RbCrSe2 in No. 160 was studied in r2SCAN+SOC, where its magnetization M equals 0.75 μ_B/atom.